Computed values

r²SCAN gives the (100) face of monoclinic Co₂Ni₃Al₂ (space group No. 12) (11.2-Å-thick slab) (remark: doubtful: it includes the strain energy of another functional's geometry) a surface energy of 2.32 J/m2. r²SCAN gives a (010) thin film of Hf₃Pt₂PdZnIn₂ (thickness ≈ 13 Å, indexed as {10-10} in the underlying hexagonal cell, Tl substituted for the outermost In) a work function of 4.23 eV.